Computed values

formula & symmetry & system & method & result & lab value \\
\hline
Li2TeS3 & P21/c & - & the study of doping limits (r²SCAN+rVV10, against HSE06's band edges) & n-type doping limit below the conduction-band bottom -0.02 eV; p-type doping limit above the valence-band top 0.15 eV; lower doping limit -0.02 eV & - \\
B19 PtMo & - & (001)-oriented surface & RPBE & adsorption energy of H by RPBE -0.34 eV; adsorption energy of S by RPBE -2.075 eV; adsorption energy of H less that of S by RPBE 1.73 eV & - \\
2-MnP4 & P-1, triclinic & - & HSE06 hybrid DFT & calculated least direct gap 1.70 eV & MnP4 (monoclinic 8-layer (8L), C2/c): band gap 0.28 eV (single crystal, thermal gap, twice the resistivity activation energy, resistivity vs temperature) \\
Ga35BN36 & P3m1 & - & r²SCANh & volume 11.1 Å³/atom & - \\
Ag2SiSe3 & P21/c, monoclinic & (001)-oriented surface & r2SCAN meta-GGA & ionization energy 5.45 eV & - \\
BaMo6Te3S3 & P-6 & - & r²SCAN+rVV10 & bulk modulus 47 GPa & - \\
lanthanum zinc telluride (La4ZnTe3) & Pm-3m, cubic & (100)-oriented surface & r²SCAN+rVV10 & surface energy 0.63 J/m2 & - \\
intermetallic Li2AuSn & F-43m, cubic & - & r2SCAN meta-GGA & net magnetic moment 0.00 μB/atom & - \\
monoclinic TiBr4 & - & - & a fit to the RPA's screening (on r²SCAN's bands) & inverse range of the screening 1.17 Å⁻¹ & - \\
CsHgNO3Cl2 & P63/mmc, hexagonal & (10-12)-oriented surface, atoms: as cut & r²SCAN+rVV10 & semilocal ionisation energy 7.26 eV; semilocal electron affinity 3.66 eV & - \\
copper mercury tin telluride (Cu2HgSnTe4) & I-42m, tetragonal & - & HSE06 hybrid DFT & calculated least direct gap 0.36 eV; calculated band gap with spin-orbit coupling 0.12 eV & - \\
Hf4GeSb7 & Pm, monoclinic & - & r2SCAN meta-GGA & density 9.82 g/cm³; energy above competing phases 6 meV/atom; cohesive energy 4.40 eV/atom; states at Fermi level 0.29 per eV per atom & - \\